Simulation summary

We ran r²SCAN+SOC on GaAl2CaSi (I4mm, #107) (lattice fixed to that of BaAl2GaSi) and found that its density of states within about 0.2 eV of the Fermi energy is 0.365 states/eV per atom.
We ran PET-OMat-S (machine-learned potential) on BaTe3 (C2/m, #12) and found that its lowest optical phonon frequency at Γ (imaginary shown as negative) is 34.88 cm^-1.
When OsK2O2Br2Cl2 (Fmmm, #69) is calculated with DFT (LDA), the volume is 22.3 A^3/atom.
When RhZr2Y (P4mm, #99) is calculated with DFT (r2SCAN), the formation energy per atom is -0.39 eV per atom.
When CdI2-type GeS2 is calculated with DFT (LDA), the total-energy difference E − E_I-42d is 35.23 meV atom⁻¹.
We ran DFT (PBEsol) on ordered Ba2CdSb1.5P0.5 (Cm, #8) (remark: without LO-TO splitting) and found that its highest optical phonon frequency at Γ is 231 cm^-1.
When ZrRb2ClI3Br2 (Cm, #8) (uniaxially strained by +3% along [001]) is calculated with DFT (r2SCAN), the first-shell Zr bond distance (max.) is 2.897 Å and the mean strain normal to the load axis is -0.729 %.
We ran DFT (r2SCAN) on 2H-CuYO2 (P6_3/mmc, #194) (remark: without LO-TO splitting) and found that its highest optical phonon frequency at Γ is 737 cm^-1.
When MgAgYLa (P4mm, #99) is calculated with DFT (r2SCAN), the formation energy per atom is -0.20 eV per atom.
When Ru2VNb (P4/mmm, #123) is calculated with hybrid DFT (HSE06), the volume is 14.4 A^3/atom.
We ran DFT (PBEsol) on InB3N4 (Cm, #8) (remark: without LO-TO splitting) and found that its highest optical phonon frequency at Γ is 1218 cm^-1.
We ran hybrid DFT (HSE06) on Al3Ga2AgMg3 (P-62m, #189) and found that its bulk elastic modulus is 67 GPa.
When SrSbH (R3m, #160) is calculated with RPA@r²SCAN, the formation energy per atom is -0.63 eV per atom.
When Cu2ScMg (Fm-3m, #225) ((111) plane strained biaxially by +1%) is calculated with DFT (PBEsol), the volume is 15.9 A^3/atom.
When LiNi4Sb (C2/m, #12) is calculated with DFT (r2SCAN), the mass density is 8.368 g/cm3, the average nearest-neighbor distance is 2.498 Å, the unit-cell edge length a is 3.756 Å, the cell parameter along the b axis is 10.25 Å, the lattice parameter c is 3.746 Å and the conventional unit cell angle β is 90.02 deg.
When BiBr3 (C2/m, #12) ((001) in-plane biaxial strain of +1%, no out-of-plane cell relaxation) is calculated with r²SCAN+rVV10 (remark: without LO-TO splitting), the highest optical phonon frequency at Γ is 165 cm^-1.